First-principles data

compound & symmetry & case & functional & remark & result \\
\hline
elementary step cyclo[CCH(O)CHCHCH]* + O* -> cyclo[CCCH(O)CHCH]* + OH* on the Ru(10$\bar{1}$5) surface & - & - & r²SCAN+rVV10//rev-vdW-DF2 & not checked against measurements & energy of reaction with all species adsorbed separately 0.23 eV \\
Al/Co-terminated CoAl(110) with one Co atom 4.1 Å below the surface replaced by Br & - & - & rev-vdW-DF2 & - & Br height above the topmost atoms of the clean surface -3.78 angstrom; off-site displacement of Br 0.38 angstrom; nearest-neighbor Br–Al distance 2.51 angstrom; nearest-neighbor Br–Co distance 2.62 angstrom; q$_{Bader}$(Br) -1.10 e; max. host atom displacement 0.42 angstrom \\
alpha-GeTe & R3m, rhombohedral & arsenic at the tellurium position, each chemical potential set to the energy per atom of the pure element & r²SCAN+rVV10 with HSE06 band edges & not checked against measurements & defect formation energy E^f for a mid-gap Fermi level 0.19 eV; equilibrium charge state for a mid-gap Fermi level -1 e \\
elementary step CHCHCHC* + * → CCHCHC* + H* on W(110) & - & - & optB88-vdW//rev-vdW-DF2 & the same calculation in rev-vdW-DF2 missed its lab check & transition-state energy relative to the adsorbed reactant 0.65 eV \\
gas-phase reaction SiH3(SH) → SiH2 + H2S & - & - & PBE0-D3(BJ) & not checked against measurements; the saddle lies below the separated products & enthalpy of activation at 298 K (one step) 248.3 kJ mol⁻¹; one-step activation entropy at 298 K and 1 bar 9 J/(mol K) \\
2×1-reconstructed Si(100) slab with both atoms of every dimer singly Cl-terminated & - & F atom (bonded to Si of the surface; one of 3 alike) of reacted ClF3 (split into Cl (on Si) and 3 × F (on Si)), adsorption density 0.85 nm⁻² & HSE06 ΔSCF on r²SCAN+rVV10 geometries & not checked against measurements; other products may be lower & shift in fluorine 1s binding energy from the average for nonequivalent fluorine atoms bonded to chlorine in ClF$_3$ vapor -1.40 eV \\
wurtzite GaN with 8.33% Ca and 8.33% Zr on the cation sublattice & - & (0001)-oriented film at 0% biaxial strain, single Ga$_{40}$Ca$_4$Zr$_4$N$_{48}$ special quasirandom structure & DFT (r2SCAN) & not checked against measurements & electromechanical coupling factor kt² 3.3 % \\
reaction SnCl$_2$I$_2$(g) + e⁻ → SnClI$_2$⁺(g) + Cl(g) + 2e⁻ & - & - & B2GP-PLYP-D3(BJ)//ωB97X-D3(BJ) & not checked against measurements & reaction threshold energy from thermochemistry at 0 K 11.29 eV \\
RuAl & Pm-3m & (5 4 -1) surface, unreconstructed, vicinal to (110) & r²SCAN+rVV10 on rescaled PBEsol geometries & not checked against measurements; run without spin, though a magnetic state lies lower & workfunction 4.77 eV \\
adsorbate-free Rh(111) & - & C atom (in C2H6Al; bonded to 3 H and Al, and to Rh of the surface) of reacted AlHMe2 (split into C2H6Al (on Rh) and H (on Rh)), adsorption density 1.01 nm⁻² & PBEsol ΔSCF on r²SCAN+rVV10 geometries & its lab check passed, but had no case like this; other products may be lower & C 1s binding energy (referenced to the Fermi level, calibrated to one measured line) 283.51 eV \\
O(2×1)/Mo(110) with threefold-hollow adsorption at θ_O = 0.5 & - & C atom (in C2H8NSi; bonded to 3 H and N; one of 2 alike) of reacted SiH3(NMe2) (split into C2H8NSi (on Mo and O) and H (on Mo)), adsorption density 0.89 nm⁻² & PBEsol ΔSCF on r²SCAN+rVV10 geometries & its lab check passed, but had no case like this; other products may be lower & C 1s binding energy (referenced to the Fermi level, calibrated to one measured line) 285.70 eV \\
the gas-phase dissociative electron attachment e⁻ + Nb(OEt)3 → Nb(OEt)2⁻ + OEt & - & - & r²SCAN-D4//ωB97X-D3(BJ) & not checked against measurements; a structure keeps a stray imaginary mode & reaction threshold energy from thermochemistry at 0 K 3.55 eV \\
sapphire (Al$_2$O$_3$) & - & zinc–carbon complex (Zn$_\text{Al}$–C$_\text{Al}$), charge 0, C1 symmetry, local vibrational mode: the highest of 3 & DFT (r2SCAN) & its lab check passed, but had no case like this & harmonic wavenumber 1475 cm⁻¹; ω$_{harm}$ (¹²C → ¹³C at the defect's C) 1432 cm⁻¹; harmonic frequency ω with an O atom 1.27 Å away from the defect's C labeled as ¹⁸O instead of ¹⁶O 1460 cm⁻¹ \\
addition reaction MoOCl$_3$ + NH$_3$ → Mo(NH$_2$)(OH)Cl$_3$ in the gas phase & - & - & r²SCAN-D4//ωB97X-D3(BJ) & not checked against measurements & ΔH of reaction at 298 K -9.4 kJ mol⁻¹ \\
amorphous phase of In-Ga-Zn-O with 5:1:6 cation stoichiometry & - & O atom (neighbours Zn at 2.12 Å (which has 4 O), In at 2.13 Å (5 O), In at 2.16 Å (5 O), Zn at 2.17 Å (5 O); 2.27 Å from the defect) at an O vacancy (charge +2; the missing O was bonded to 1 In and 3 Zn; nearest metals Zn at 2.0 Å, In at 2.3 Å, Zn at 2.4 Å, Zn at 2.5 Å and In at 3.6 Å) & r²SCAN with half a core hole & such values missed their lab check; a learned potential made the glass & defect-induced shift of the same atom's O K-edge onset -0.38 eV; defect-induced shift of the same atom's O K-edge absorption centroid -0.19 eV \\
wurtzite GaN with Be on 12.5% of the cation sites and compensating vacancies on 4.17% of the N sites & - & stress-free, one quasi-random Ga42Be6N46 cell, lowest unconstrained path found for polarization reversal in 48 formula units & DFT (PBEsol) & not checked against measurements & activation barrier for ferroelectric switching 93.5 meV per formula unit \\
gas-phase dissociative electron attachment e⁻ + TiCp(NH2)3 → Ti(NH2)3 + Cp⁻ & - & - & r²SCAN-D4//ωB97X-D3(BJ) & not checked against measurements & reaction threshold energy from thermochemistry at 0 K 1.64 eV \\
bare amorphous InGaZnO4 & - & surface Zn atom (bonded to 3 O, and to Cl of the adsorbate; 1.7 Å below the adsorbate-free surface's top heavy atom) beside intact adsorbed HfCl4, coverage 0.86 per nm² & r²SCAN ΔSCF on r²SCAN+rVV10 geometries & its lab check passed, but had no case like this; one small patch, and a learned potential made the glass; its calibration, in a metal, may not carry over & Zn 2p3/2 core-electron binding energy (CEBE) from the adsorbate-free substrate's vacuum level on a scale anchored to one measured line 1027.75 eV \\
non-crystalline Ga$_2$O$_3$ & - & O atom (of a hydroxyl; neighbours Ga at 1.86 Å (which has 5 O), Ga at 1.95 Å (5 O); H at 0.970 Å; 0.97 Å from the defect) at interstitial H (charge +1; as a hydroxyl; nearest metals Ga at 2.3 Å, Ga at 2.3 Å, Ga at 2.8 Å, Ga at 2.8 Å and Ga at 3.2 Å), convolved with a 1 eV broadening function, energies calibrated on the observed peak of ZnO & r²SCAN with half a core hole & not checked against measurements; a learned potential made the glass & O K-edge XAS peak cross-section (1st of 2 peaks) 1.13 Mb; absolute height of the 2nd of 2 peaks in the oxygen K-edge absorption spectrum 1.39 Mb \\
monoclinic HfO$_2$ & P2$_1$/c, monoclinic & rhodium at an interstitial site, net spin moment: 0 μB for charge +1, 1 μB for charge 0 & DD-r²SCAN & one charge is never the lowest (negative U); from an extrapolated curve; such barriers missed their lab check, and real ones can be far lower & classical thermal barrier for electron capture from the 1D configuration-coordinate model, starting charge state +1 0.01 eV \\
Al(CH$_3$)$_2$Cl···HCl precursor complex on the gas-phase protolysis pathway to Al(CH$_3$)Cl$_2$ + CH$_4$ & - & spin multiplicity 1 & ωB97M-V//ωB97X-D3(BJ) & not checked against measurements & ΔH_298 with respect to the isolated reactants -27.8 kJ mol⁻¹ \\
the gas-phase dissociation NiClBr⁺ → NiBr + Cl⁺ & - & - & ωB97M-V//ωB97X-D3(BJ) & not checked against measurements; a ground state's spin is unsure & D(0 K) 5.88 eV \\
amorphous ZrO$_2$ MIM capacitor with Pt(111) electrodes & - & Zr atom (bonded to 5 O at 2.04 to 2.15 Å and 2 Pt at 2.83 to 3.41 Å; 2.5 Å into the amorphous ZrO2 from the electrode's outer plane) in a stack & PBEsol ΔSCF on r²SCAN geometries & atoms' shifts narrowly missed their lab check; one small model of the interface; the shift's zero is unsure by a few tenths of an eV & core-level shift (CLS) of Zr 3d from its mean binding energy in amorphous ZrO$_2$ between 3 and 5.5 Å from the metal -0.46 eV; Zr 3d core-level shift in the initial-state approximation with respect to the mean line in the amorphous ZrO$_2$ between 3 and 5.5 Å from the metal -0.11 eV; Zr 3d final-state shift vs. the mean BE in a-ZrO$_2$ at 3–5.5 Å from the metal -0.35 eV \\
isolated Fe⁰–Ru⁰ atom pair & - & lowest-lying state found, measured from the free-atom dissociation limit & scalar-relativistic LDA & not checked against measurements & two-body interaction energy at 0.25 Å separation 11547.2 eV; two-body interaction energy at 0.3 Å separation 7425.2 eV; two-body interaction energy at 0.35 Å separation 4974.8 eV; two-body interaction energy at 0.4 Å separation 3459.6 eV; two-body interaction energy at 0.45 Å separation 2466.1 eV; two-body interaction energy at 0.5 Å separation 1805.2 eV \\
Ir & Fm$\bar{3}$m, cubic & interstitial C-C pair, supercell of 108 sites, d(C–C) = 4.71 Å, no host neighbors in common, CN(C–Ir) = 6 each & DFT (r2SCAN) & not checked against measurements; may not be converged with the k-mesh & binding energy E$_b$ (positive values indicate an attractive interaction) -0.038 eV \\
ordered Hf$_{0.5}$Zr$_{0.5}$O$_2$ & Cmmm, orthorhombic & boron at an interstitial site & DFT (r2SCAN) & the spin is unsure; a lower state may be missing & number of unpaired spins in charge state +3 0.0; number of unpaired spins in charge state -3 0.0; number of unpaired spins in charge state -4 1; number of unpaired spins in charge state -5 0.0; μ_B in the PAW sphere at defect charge state q = -4 -0.03 μB \\
Al & Fm$\bar{3}$m, cubic & 1/2⟨110⟩ edge dislocation with an N interstitial, b = 1/2⟨110⟩, line direction ⟨112⟩, slip plane (111), defect spacing of 9.8 Å along the line & RPBE on PBEsol geometries & the same calculation in r2SCAN missed its lab check & segregation energy to the dislocation, sign chosen so that positive means attraction 0.32 eV \\
gas-phase reaction SiH3(NEtMe) → SiH4 + MeN=CHMe & - & - & PBE0-D3(BJ) & not checked against measurements & enthalpy of activation at 298 K (one step) 287.8 kJ mol⁻¹; one-step activation entropy at 298 K and 1 bar -3 J/(mol K) \\
isolated Cl⁰–Zr⁰ atom pair & - & lowest-lying state found, measured from the free-atom dissociation limit & scalar-relativistic ωB97M-V & not checked against measurements & two-body interaction energy at 1.2 Å separation 52.60 eV; two-body interaction energy at 1.3 Å separation 33.98 eV; two-body interaction energy at 1.4 Å separation 21.02 eV; two-body interaction energy at 1.5 Å separation 12.22 eV; two-body interaction energy at 1.6 Å separation 6.171 eV; two-body interaction energy at 1.8 Å separation -0.762 eV \\
α-quartz SiO2 & P3221 & C on O's site next to interstitial F, in its lowest form at each charge & hybrid DFT (HSE06) & not checked against measurements & (0/−) charge transition level above the VBM 5.57 eV; linear pressure coefficient of ε(0/-1) − E$_{VBM}$ 10 meV/GPa; pressure coefficient of E$_C$ − ε(0/-1) 95 meV/GPa \\
H atom elimination from Ru(O)H$_2$ upon gas-phase electron capture to leave the Ru(O)H⁻ anion & - & - & ωB97M-V//ωB97X-D3(BJ) & not checked against measurements; a ground state's spin is unsure & reaction threshold energy from thermochemistry at 0 K 1.37 eV \\
AlN & P6$_3$mc, hexagonal & ordered alloy with zinc at a site fraction x = 1/8 on the aluminum sublattice, wurtzite phase, neutral Al$_7$ZnN$_8$ cell with P3m1 symmetry, sheared on the (10$\bar{1}$0) plane in the [$\bar{1}$2$\bar{1}$0] direction, all other stresses relaxed to zero & DFT (PBEsol) & the magnetic moment jumps along the path & true (Cauchy) shear stress when sheared by 21% 14.3 GPa; true (Cauchy) shear stress when sheared by 22.7% 14.4 GPa; true (Cauchy) shear stress when sheared by 24.5% 14.2 GPa; true (Cauchy) shear stress when sheared by 28% -0.39 GPa \\